Computed values

formula, symmetry, system, method, remark, E_surf [J m⁻²]
YSb3Te6, R3m, (11-20) surface, r2SCAN+rVV10, -, 0.60
Cu₂O₂Sr, I4₁/amd, (100) face, r2SCAN+rVV10, may be polar, 1.12
InNdO₃ perovskite, -, (100) face, r2SCAN, -, 1.28
CoGe₈Sc₄, Pmm2, "(013) face, treated as non-magnetic", PBEsol, -, 1.21
Co₂Si₂U, I4/mmm, (103) face, r2SCAN, -, 1.87
cubic BaO₃Zr, Pm-3m, (100) face, r2SCAN, -, 1.18
SbScTe₃, P2₁/m, (001) face, r2SCAN+rVV10, -, 0.14
AlScY, Cmcm, (061) face, r2SCAN, -, 1.35